Computed values

Y₂TaNbO₈ in C2, monoclinic, -1% (001) biaxial strain by PBEsol (remark: doubtful) => m_e* 2.02 m0
C54 TiSi₂ by WC => D(E) averaged from about 0.2 eV below to about 0.2 eV above E_F 0.365 states/eV per atom